Computed values

Calculations on CaZrNi₄Ge₄ [C2/m] (+1% biaxial strain in the (100) plane, other dimensions held) with PBEsol yield a density of states within about 0.2 eV of the Fermi energy of 0.694 states/eV per atom, an energy relative to the unstrained structure of 2.226 meV per atom and an average in-plane normal stress (+ tensile, − compressive) of 2.591 GPa.

Calculations on a sheet of WMoTe4 with PBE yield an electron affinity χ of 3.7 eV.

Calculations on PbFCl-type SrFCl (+1.2% biaxial strain in the (001) plane) with r2SCAN (remark: doubtful) yield a hole conductivity effective mass (directional harmonic mean) of 1.590 mₑ.

Calculations on a 2D form of ordered GaSe₀.₅S₀.₅ (+3% biaxial strain in its plane) with PBE+SOC yield a VBM depth below vacuum of 5.9 eV.

With PBEsol, we obtain for Pt₂AgZn [Pmmm] (-1% biaxial strain in the (100) plane) a calculated band gap Eg of 0.0 eV.

With rev-vdW-DF2, we obtain for YGe₂SbTe₅ [P3m1] (at 4 GPa) a hole conductivity effective mass (directional harmonic mean) of 0.072 mₑ.

With PBEsol, we obtain for Cr₃MnSi₄ [R3] a ΔHf of -0.4 eV atom⁻¹.

With AM05, we obtain for Nb₂CN [R3̄m] (+2% biaxial strain in the (10-10) plane) a density of states within about 0.2 eV of the Fermi energy of 0.317 states/eV per atom, a mean magnitude of the group velocity on the Fermi surface of 7.077 10⁵ m/s, an energy relative to the unstrained structure of 15.48 meV per atom and an average in-plane normal stress (+ tensile, − compressive) of 11.09 GPa.

With PBEsol, we obtain for ordered Ge₀.₅Si₀.₅O₂ [Cmmm] (+1.6% uniaxial strain along [100]) a calculated lowest direct band-gap energy E_dir of 2.954 eV.

Calculations on Zn3O2S [Imm2] with PBE yield a calculated band gap Eg of 0.5 eV.

With PBEsol, we obtain for LaBrCl2 [Pm] an a of 7.496 Å, a cell parameter along the b axis of 4.354 Å, a lattice parameter c of 7.587 Å, a ρ of 4.431 g/cm³, a mean NN distance of 2.950 Å and a β angle of the conventional unit cell of 118.7 degrees.

With WC, we obtain for TiCo [Pm3̄m] a net magnetic moment μ of 0.3 Bohr magnetons per atom.